At the HSE06 level, the (010) orthorhombic TaNiP surface (Pnma) (7.1 Å film) shows a workfunction of 4.49 eV.
According to SevenNet-l3i5+D3(BJ) (machine-learned potential), tetragonal K5AuI4 (I4/mmm) has a shear modulus (VRH average) of 3.88 GPa, an E_VRH of 10.58 GPa, an elastic constant C11 of 18.12 GPa, an elastic constant C12 of 16.71 GPa, an elastic constant C13 of 3.81 GPa and an elastic constant C33 of 32.51 GPa.